Computed values

Task: estimate the HSE result for O_i point defect near the interface of a-Al2O3 on a-InGaZnO4 (in a-InGaZnO4, 6.0 Å from interface 2, bonded to 2 O when q = +2 and to 1 Ga + 3 In + 1 Zn when q = -2) (remark: one site in one model; includes a wider rearrangement of the stack; the defect moves or rebonds away from this site; not converged with the cell's size; this method missed its lab check; includes rebonding).
Answer: mass-weighted displacement ΔQ between the charge states (+2/0) 27.6 amu^½ Å

Task: estimate the RPBE//rev-vdW-DF2 result for SiH4 adsorbed on Si-terminated HfSi(210) (axes b < c < a) (remark: the same calculation in rev-vdW-DF2 missed its lab check).
Answer: adsorption energy (negative if bound) -0.58 eV

Task: estimate the LAK on r²SCAN geometries result for a Zn atom (bonded to 4 O; 2.46 Å from the defect) at interstitial H (charge -1; as a hydroxyl; nearest metals Ga at 2.3 Å, Zn at 2.5 Å, In at 2.6 Å, In at 2.8 Å and Zn at 2.8 Å) in amorphous In-Ga-Zn oxide (In:Ga:Zn = 3:1:2) (remark: such values missed their lab check; a learned potential made the glass; it may ionize in a larger cell; metals trap two of the electrons, and in HSE06 such forms are almost never as stable as charge +1).
Answer: quadrupole coupling C_Q of ⁶⁷Zn 14.7 MHz

Task: estimate the RPBE//rev-vdW-DF2 result for the reaction Ru(C6H6)(chd)* → Ru(cyclo[CCHCHCHCHCH])(chd)* + H* on Al-terminated RuAl(100) precovered with 22.3 Ru per nm² (1.61 nm² cell, chd: 1,3-cyclohexadiene) (remark: the barrier may be far too high, as the path may not begin at the reactant's lowest pose; the program warned about an electronic state; the search may have missed a lower arrangement of the layer; a lower path, on which other bonds change too, may exist; the barrier may be too low, as DFT didn't follow the whole path).
Answer: energy of the transition state relative to the gas-phase reactant -2.51 eV

Task: estimate the RPBE//r²SCAN+rVV10 result for the ligand transfer F* + SiI4 → I* + SiFI3, which hands I to a top La atom (originally bonded to 9 F) on LaF3(0001) (1.33 nm² surface cell) (remark: r2SCAN+rVV10 missed its lab check on barriers; other bonds change too).
Answer: activation barrier (from the adsorbed state) 0.88 eV, transition-state energy (relative to the separated reactants) 1.26 eV, reverse barrier (from the adsorbed products) 1.22 eV and overall barrier (largest rise from any state to a later one, desorption included) 1.26 eV

Task: estimate the transition-state theory on PBEsol with r²SCAN+rVV10's prefactor result for a lone Pt adatom on biaxially stretched graphene (3% tensile strain) (remark: the same calculation in r2SCAN+rVV10 missed its lab check on barriers; only a scale, as the barrier is under 3 kT).
Answer: rate per path of hopping in the easiest direction (400 °C) 1.3e+11 s⁻¹

Q: What does optB86b-vdW on r²SCAN geometries give for V on Ni's site in Ni3Si [Pm-3m] (rich limits set by the pure elements or spontaneous vacancies, ignoring other compounds) (remark: not checked against measurements)?
A: The solution energy (Ni-rich, V from bulk V) is 0.60 eV and the solution energy (Si-rich, V from bulk V) is -0.01 eV.

Q: What does DD-PBE0 on HSE06 geometries give for the point defect Al_Y in cubic Y2O3 [Ia-3, #206] (charge state -1, total spin 1/2, Y site with CN = 6 (avg. Y–O 2.28 Å), point group ≈ C1)?
A: The net spin on all the Al atoms is 0.00 electrons, the net spin on all the O atoms is 0.38 electrons and the net spin on all the Y atoms is 0.61 electrons.

Task: estimate the r²SCAN+rVV10 on rev-vdW-DF2 geometries result for an ordered monolayer of the aminosilane C15H33NSi (O-H* + R-SiMe2(NMe2) → O-SiMe2R* + HNMe2, R = undec-10-enyl) on β-Si3N4(0001) terminated with 6.0 OH nm⁻² and 6.0 NH nm⁻² (2 molecules/nm², 1 per cell) (remark: not checked against measurements; the uncoated surface has a lower, rebuilt form).
Answer: reaction energy per molecule (from the uncoated surface and the gas, negative if favourable) -1.53 eV

Task: estimate the LAK on r²SCAN geometries result for Sn-doped BAs (F-43m, 5.7×10²⁰ cm⁻³, 1.56% of B sites substituted) (neutral dopants on a regular lattice, r2SCAN cell of the dopant-free crystal, SOC off) (remark: not checked against measurements).
Answer: Fermi level above the conduction band edge (undoped host with as many electrons in rigid bands) 0.193 eV and density of states at the Fermi level (undoped host with as many electrons in rigid bands) 4.7e+21 per eV per cm³

Task: estimate the r²SCAN result for the Mg_In–P_In complex in zinc-blende InP [F-43m, #216] (charge 0, C1 symmetry, local vibrational mode: the 7th highest of 12 found about its light atoms, mostly of atoms other than the defect's P and Mg, in a phonon gap) (remark: further local modes may be missing).
Answer: share of the mode's kinetic energy (on a P 2.31 Å from the defect's P) 0.45, share of the mode's kinetic energy (on a P 2.30 Å from the defect's P) 0.18, share of the mode's kinetic energy (on a P 2.25 Å from the defect's P) 0.15, share of the mode's kinetic energy (on a P 2.61 Å from the defect's P) 0.07 and share of the mode's kinetic energy (on a nearby In) 0.02

Q: What does rev-vdW-DF2 give for the reaction Ir(C2H4)2(Cp)* → Ir(cyclo[CCHCHCHCH])(C2H4)2* + H* on Ir(211) precovered with 5.5 H per nm² (surface cell area 1.82 nm²) (remark: this method missed its lab check on clean surfaces' barriers; the barrier may be far too high, as the path may not begin at the reactant's lowest pose)?
A: The energy of the transition state relative to the gas-phase reactant is -2.13 eV and the energy of the transition state less that on the clean surface, both relative to the gas is 1.69 eV.

Q: What does r²SCAN on r²SCAN+rVV10 geometries give for the reaction As-Se + H2 → As-H + H-Se of one molecule with one As-Se bond in a-As2Se3 (attack at the As of one AsSe3 unit, 2.52 Å bond picked for low final-state energy, leaving Se shared by 2 As with a bridging angle of 87°) (remark: barely checked against measurements; a learned potential made the glass; probably about 0.2 eV too low, to judge by coupled cluster on molecules)?
A: The transition-state energy (relative to the free gas and the empty glass) is 1.42 eV and the activation barrier (from the molecule's lowest state beside the bond) is 1.29 eV.

Q: What does r²SCAN give for an extra Mo atom in amorphous Hf2Si2O5N2 (charge +2, mean over cells' lowest sites) (remark: this method missed its lab check; a learned potential made the glass)?
A: The distance from Mo to its nearest atom is 2.10 Å.

Task: estimate the HSE06 on r²SCAN geometries result for an O atom (neighbours Ga at 1.90 Å (which has 4 O), Ga at 1.98 Å (4 O), Ga at 2.01 Å (4 O); 1.87 Å from the defect) at an O vacancy (charge +2; the missing O was bonded to 3 Ga; nearest metals Ga at 1.8 Å, Ga at 1.9 Å, Ga at 3.3 Å, Ga at 3.5 Å and Ga at 3.6 Å) in amorphous oxide of In and Ga in the atomic ratio 1:5 (remark: such values missed their lab check; a learned potential made the glass; includes a lasting rearrangement of the glass).
Answer: quadrupole coupling C_Q of ¹⁷O 7.73 MHz and field-gradient asymmetry η 0.33

Task: estimate the B3LYP-D4/C-PCM result for the aqueous cleavage of the Al-O bond of Al(OH)2(H2O)-OAl(OH)2(H2O) (a cluster model of Al2O3) by acetic acid (3 further explicit waters, etchant at 1 mol/L, a path on which the metal first binds the new group) (remark: this method missed its lab check; the metal has fewer neighbors than in many solids, so may react far more easily than its film; the metal may hold too few waters; ωB97M-V's barriers on metals are below measured ones; forms with a further bridge, which can be much lower, were left out).
Answer: Gibbs energy rise at 25 °C (between the two points that set ωB97M-V's barrier) 53.1 kJ/mol

Task: estimate the r²SCAN result for InAs [F-43m] (under a constant hydrostatic pressure of 4 GPa, in tension along [100], other stresses relaxed, stress and strain counted from the hydrostatic state) (remark: past the first instability in r2SCAN).
Answer: lowest phonon frequency (over a small supercell's wavevectors without the translations, negative if imaginary, at 22.5% tensile strain) 0.95 THz, lowest phonon frequency (over a small supercell's wavevectors without the translations, negative if imaginary, at 25% tensile strain) 0.80 THz and lowest phonon frequency (over a small supercell's wavevectors without the translations, negative if imaginary, at 27.5% tensile strain) 0.76 THz

Task: estimate the transition-state theory on RPBE//r²SCAN+rVV10 result for the etch step (*GeH)(*Si)2Si(OH) + HBr(g) → (*GeH)(*Si)SiBr(OH) + *SiH (HBr breaking the Si-Si back bond) on Si0.5Ge0.5(100), with OH on each dimer's Si and H on its Ge, on alternate sides of the row (at a site where one Si atom starts bonded to O at 1.66, Si at 2.35, Si at 2.37, Ge at 2.47 Å, 1.22 nm² cell) (remark: r2SCAN+rVV10 missed its lab check on barriers; a lower path may exist; one random arrangement of the alloy; other bonds change too).
Answer: log10 of the rate of crossing the barrier in s⁻¹ (from the gas at 1 Torr, per free site, 25 °C) -22.2, log10 of the rate of crossing the barrier in s⁻¹ (from the gas at 1 Torr, per free site, 250 °C) -11.5 and log10 of the rate of crossing the barrier in s⁻¹ (from the gas at 1 Torr, per free site, 600 °C) -5.7

Q: What does r²SCAN + Landauer transport give for Ti substituting for Si at the (111) twin boundary in MnP-type NiSi (2.63 solute atoms per nm²) (remark: this method missed its lab check on pure metals' clean boundaries; the solute changed the boundary's structure; may not be converged)?
A: The specific resistance added to the clean boundary's is 0.47 fΩ m², the specific resistance is 2.02 fΩ m², the mean electron reflection probability is 55.3 % and the Landauer conductance per area is 0.2738 ×10¹⁵ S/m².

Q: What does rev-vdW-DF2 on r²SCAN+rVV10 geometries give for single Ca atom on unsupported 1H-phase MoTe2 monolayer with one Mo atom removed (remark: not checked against measurements; leaving the opening costs more)?
A: The barrier to pass through the sheet from its deepest site is 2.53 eV.

Q: What does r²SCAN+rVV10//rev-vdW-DF2 give for the reaction Hf(NH2)F3* → HfF3* + NH2* on Hf/N-terminated HfN(100) (remark: the same calculation in rev-vdW-DF2 missed its lab check)?
A: The activation barrier from the adsorbed reactant is 1.19 eV.

Q: What does r²SCAN+rVV10 give for one Cl atom on free-standing monolayer h-BN with a four-vacancy pore of one removed N and its three neighbours, its 6 rim atoms exchanged for O (as landed)?
A: The harmonic wavenumber of the guest with the sheet held still (highest mode) is 106 cm-1.

Q: What does rev-vdW-DF2 give for the reaction cyclo[CH(SiI)CHCHCHCH]* → cyclo[CH(Si)CHCHCHCH]* + I* on Si/Ti-terminated Ti5Si3(0001) (remark: not checked against measurements; the program warned about an electronic state)?
A: The reaction energy (each species adsorbed separately) is -1.12 eV.

Q: What does harmonic transition-state theory on r²SCAN+rVV10//rev-vdW-DF2 give for the reaction NbHCp2* → NbCp2* + H* on Si-terminated NbSi2(10-12) (remark: the same calculation in rev-vdW-DF2 missed its lab check on barriers; an adsorbate's ring lies on the surface, and has nearly left its metal; the surface itself rearranges; the barrier may be far too high, as the path may not begin at the reactant's lowest pose)?
A: The log10 of the backward rate constant in s⁻¹ (300 °C, per site at unit coverages) is 3.3.